We ran SevenNet-l3i5+D3(BJ) (machine-learned potential) on 2H-SnS2 (P-3m1) (-2% biaxial strain in the (0001) plane) and found that its E(ε) − E(0) is 8.818 meV per atom and its avg. in-plane stress (+ = tension) is -3.256 GPa.
When IrO2 (P42/mnm) (+0.8% biaxial strain in the (001) plane) is calculated with SevenNet-l3i5 (machine-learned potential), the E(ε) − E(0) is 1.558 meV per atom and the avg. in-plane stress (+ = tension) is 2.802 GPa.
We ran PET-MAD-S 1.6 (machine-learned potential) on 3C-SiC (-1% uniaxial strain along [110]) and found that its E(ε) − E(0) is 1.442 meV per atom and its uniaxial stress (tension positive) is -4.405 GPa.
We ran bond-order (force field) on zinc-blende GaAs (F-43m) (+1.5% biaxial strain in the (111) plane) and found that its E(ε) − E(0) is 4.850 meV per atom and its avg. in-plane stress (+ = tension) is 2.238 GPa.
When Cu2Al3 (P-3m1) (+2% biaxial strain in the (0001) plane) is calculated with PET-MAD-S 1.6 (machine-learned potential), the E(ε) − E(0) is 8.848 meV per atom and the avg. in-plane stress (+ = tension) is 4.684 GPa.
When trigonal Mg3Sb2 (+2% uniaxial strain along [11-20]) is calculated with PBEsol, the E(ε) − E(0) is 1.545 meV per atom and the uniaxial stress (tension positive) is 0.894 GPa.
When zinc-blende ZnS (F-43m) (+1.5% uniaxial strain along [111]) is calculated with PBE, the E(ε) − E(0) is 1.538 meV per atom and the uniaxial stress (tension positive) is 1.682 GPa.
When zinc-blende AlP (F-43m) (+1.6% biaxial strain in the (110) plane) is calculated with WC, the E(ε) − E(0) is 5.569 meV per atom and the avg. in-plane stress (+ = tension) is 2.745 GPa.
We ran PBE on B1 BaSe (+1.5% biaxial strain in the (001) plane) and found that its E(ε) − E(0) is 4.191 meV per atom and its avg. in-plane stress (+ = tension) is 1.217 GPa.
We ran MACE-MPA-0 (machine-learned potential) on body-centered cubic K (+2% uniaxial strain along [110]) and found that its E(ε) − E(0) is 0.335 meV per atom and its uniaxial stress (tension positive) is 0.074 GPa.
When cubic CdF2 (-0.8% biaxial strain in the (001) plane) is calculated with PET-OMat-S (machine-learned potential), the E(ε) − E(0) is 0.896 meV per atom and the avg. in-plane stress (+ = tension) is -1.329 GPa.
We ran LDA on BeZnSeTe (P3m1) (-0.75% biaxial strain in the (0001) plane) and found that its E(ε) − E(0) is 1.339 meV per atom and its avg. in-plane stress (+ = tension) is -1.145 GPa.
When B1 ZrN (-2% biaxial strain in the (001) plane) is calculated with CHGNet 0.3.0 (machine-learned potential), the E(ε) − E(0) is 7.842 meV per atom and the avg. in-plane stress (+ = tension) is -6.342 GPa.
When B2 CoAl (Pm-3m) (-1% biaxial strain in the (001) plane) is calculated with EAM (force field), the E(ε) − E(0) is 0.175 meV per atom and the avg. in-plane stress (+ = tension) is -0.005 GPa.
When zinc-blende InP (-0.75% uniaxial strain along [001]) is calculated with LDA, the E(ε) − E(0) is 0.271 meV per atom and the uniaxial stress (tension positive) is -0.446 GPa.
We ran PET-OMAD-S (machine-learned potential) on WC-type NbN (-1% biaxial strain in the (11-20) plane) and found that its E(ε) − E(0) is 4.112 meV per atom and its avg. in-plane stress (+ = tension) is -6.364 GPa.